DFT results

Al(CH3CH(CH2)CH3)2(dmap) adsorbed on Al/Ni-terminated NiAl(110), dmap: 1-dimethylamino-2-propoxide by r²SCAN+rVV10//rev-vdW-DF2 (remark: the same calculation in rev-vdW-DF2 missed its lab check) => adsorption energy (negative values indicate binding) -1.96 eV, E$_{form}$ (ref. Al(s), CH$_{4}$(g), H$_{2}$O(g), NH$_{3}$(g), H$_{2}$(g)) 7.24 eV